| Compound | Symmetry | System | Method | Remark | Result |
|---|---|---|---|---|---|
| MgO | - | (110) film, about 12 Å thick, with Co for the outermost Mg | GGA-PBEsol | - | density of states within about 0.2 eV of the Fermi energy 0.325 states/eV per atom; spin polarization near EF -99.97 %; maximum local spin moment 2.317 μ_B |
| BaGe5 | Imma | (110) facet, 6.3 Å film | rSCAN | - | density of states within about 0.2 eV of the Fermi energy 0.231 states/eV per atom |
| C2HfZr | P4/nmm | (100) facet, 4.9 Å film | GGA-PBE | - | density of states within about 0.2 eV of the Fermi energy 0.548 states/eV per atom |
| FeB-type HfSi | Pnma | - | r²SCAN+rVV10 | - | density of states within about 0.2 eV of the Fermi energy 0.208 states/eV per atom |
| Heusler AlNbRu2 | - | (110) facet, 4.3 Å film | r²SCAN | - | density of states within about 0.2 eV of the Fermi energy 0.694 states/eV per atom |
| Al | - | (0001)-oriented slab, about 12 Å thick | r²SCAN | doubtful | density of states within about 0.2 eV of the Fermi energy 0.458 states/eV per atom |
| MoP2Zr | P-6m2 | (11-20) facet, 8.2 Å film | GGA-PBE | - | density of states within about 0.2 eV of the Fermi energy 0.649 states/eV per atom |
| PtNi2 | P21/m | (010) surface, 5.3 Å film | GGA-PBE | - | density of states within about 0.2 eV of the Fermi energy 1.942 states/eV per atom; spin polarization near EF -80.00 %; maximum local spin moment 0.911 μ_B |
| Ag | Fm-3m | (111) surface, 12.0 Å film | r²SCAN | - | density of states within about 0.2 eV of the Fermi energy 0.279 states/eV per atom |
| GaPb2Sn2 | P2/c | (100) facet, 18.3 Å film | GGA-PBEsol | - | density of states within about 0.2 eV of the Fermi energy 0.415 states/eV per atom |
| hexagonal close-packed La | - | (0001) facet, 15.2 Å film | GGA-PBE | doubtful: the average over energy may be far from the value at the Fermi level itself, and can even change the other way | density of states within about 0.2 eV of the Fermi energy 2.521 states/eV per atom |
| CoPtSi2 | Pmc21 | - | GGA-PBEsol | - | density of states within about 0.2 eV of the Fermi energy 0.230 states/eV per atom |